Computed values

MnP2O6 (C2/c), (100) surface, ending in O over O and O, from the bulk band edges
functional: DFT-HSE06
electron affinity χ: 2.8 eV